Calculated properties

C16H10CrO6S (P21/m); r2SCAN+rVV10; electron density of states mass 20 m_e; effective density of conduction states at 300 K 2.3e+21 per cm³; distance to the next conduction band 0.00 eV; hole mass 9.0 m_e; hole density of states mass 6.4 m_e; effective density of valence states at 300 K 4.1e+20 per cm³
orthorhombic V₃Ru₃Pt₂ (Pmmm); r2SCAN; mean interband ε2 from 800 to 2500 nm 56